{"compound": "stishovite (SiO2)", "space_group": "P42/mnm", "system": "(110) surface, 8.9 Å film", "lab value": "SiO2 (phase not stated): electron affinity = 0.9 eV", "method": "LDA", "electron affinity [eV]": 4.61}
{"compound": "(110)-oriented diamond cubic Si surface", "space_group": "Fd-3m", "system": "d_slab = 9.6 Å, hydrogen termination", "method": "WC", "electron affinity [eV]": 3.74}
{"compound": "(010)-oriented SnGeO4 surface", "space_group": "Cmmm", "system": "13.3 Å thick", "method": "HSE06@PBE", "electron affinity [eV]": 6.52}
{"compound": "rhombohedral MoS2", "system": "sheet, 2L", "lab value": "MoS2 (P63/mmc): electron affinity = 4 eV", "method": "PBE+D3(BJ)", "remark": "doubtful", "electron affinity [eV]": 4.11}
{"compound": "(001)-oriented monoclinic ZrO2 surface", "system": "5.3 Å thick", "lab value": "ZrO2 (phase not stated): electron affinity = 2.5 eV", "method": "PBE0@PBE", "electron affinity [eV]": 2.08}
{"compound": "GeBi2Te4", "space_group": "R-3m", "system": "sheet, 1-layer", "method": "HSE06", "electron affinity [eV]": 4.12}
{"compound": "B2CSe", "space_group": "R3m", "system": "sheet, 2L", "method": "rev-vdW-DF2", "remark": "doubtful", "electron affinity [eV]": 3.81}
{"compound": "InAlN2", "space_group": "R3m", "system": "(11-20) surface, 8.3 Å film", "method": "LDA", "electron affinity [eV]": 4.47}